{"formula": "clean Si(001)-2×1", "case": "band of the rock of BH2 bonded to Ge (one mode per cell) at the reacting site after the step BH3(g) → BH2* + H* (at neighbouring atoms of two dimers in one row (bare Si and bare Ge)), 2.4 nm² cell", "xc": "r²SCAN+rVV10", "remark": "the product may have lower forms", "harmonic vibrational frequency [cm⁻¹]": 624, "vibrational wavenumber in the harmonic approximation with hydrogen exchanged for deuterium [cm⁻¹]": 479}
{"formula": "(101) surface of α-cristobalite SiO2 with 4.9 NH2 groups per nm²", "case": "band of the wag of NH2 bonded to Hf and Si (the higher in wavenumber of 2 such; one mode per cell) at the reacting site after the step N-H* + HfCl4 → N-HfCl3* + HCl, 1.6 nm² cell", "xc": "rev-vdW-DF2", "remark": "such values missed their lab check in r2SCAN+rVV10; one of several forms of this termination; the product may have lower forms", "harmonic vibrational frequency [cm⁻¹]": 948}